| formula | theory | remark | energy of formation from CH$_{4}$(g), H$_{2}$O(g), SiH$_{4}$(g) and H$_{2}$(g) [eV] |
|---|---|---|---|
| SiHOC(CH$_{3}$)(CHC(CH$_{3}$)(O)) adsorbed on the Rh (111) facet | RPBE//rev-vdW-DF2 | the same calculation in rev-vdW-DF2 missed its lab check | 5.07 |